According to r²SCAN-D4//ωB97X-D3(BJ), the gas-phase dissociative ionization e⁻ + MoOCl(OH) → MoCl(OH)⁺ + O + 2 e⁻ (remark: not checked against measurements) has a thermochemical threshold energy at 0 K of 14.61 eV.
According to PBE0-D3(BJ)//ωB97X-D3(BJ), the gas-phase dissociative ionization e⁻ + Nb(NtBu)Cl3 → NbCl3 + NtBu⁺ (rearranged) + 2 e⁻ (remark: not checked against measurements; the double hybrid and the other functionals disagree) has a thermochemical threshold energy at 0 K of 11.41 eV.
At the CCSD(T)//ωB97X-D3(BJ) level, the gas-phase ion-pair formation e⁻ + Ni(PMe3) → Ni⁻ + PMe3⁺ + e⁻ (remark: not checked against measurements; some of this molecule's thresholds have a large triples correction; a ground state's spin is unsure) shows a thermochemical threshold energy at 0 K of 8.45 eV.
According to PBE0-D3(BJ)//ωB97X-D3(BJ), the Cu(OH) + F⁺ + 2e⁻ channel in the electron ionization of gas-phase CuF(OH) (remark: not checked against measurements; the double hybrid and the other functionals disagree) has a thermochemical threshold energy at 0 K of 21.37 eV.
According to r²SCAN-D4//ωB97X-D3(BJ), dissociative ionization of gaseous CoF(CO)2 by electron impact to give CoF(CO) + CO⁺ + 2 e⁻ (remark: not checked against measurements) has a thermochemical threshold energy at 0 K of 15.01 eV.
At the CCSD(T)//ωB97X-D3(BJ) level, the gas-phase ion-pair formation e⁻ + MoOCl(NMe2) → MoO(NMe2)⁺ + Cl⁻ + e⁻ (remark: not checked against measurements; some of this molecule's thresholds have a large triples correction; a ground state's spin is unsure) shows a thermochemical threshold energy at 0 K of 8.11 eV.
At the r²SCAN-D4//ωB97X-D3(BJ) level, the gas-phase dissociative ionization e⁻ + ZnCl(iPr-amd) → ZnCl + iPr-amd⁺ (rearranged) + 2 e⁻ (iPr-amd: N,N'-diisopropylacetamidinato) (remark: not checked against measurements) shows a thermochemical threshold energy at 0 K of 9.31 eV.
At the B2GP-PLYP-D3(BJ)//ωB97X-D3(BJ) level, the gas-phase dissociative ionization e⁻ + SnMeF2 → SnMeF⁺ + F + 2 e⁻ (remark: not checked against measurements) shows a thermochemical threshold energy at 0 K of 12.14 eV.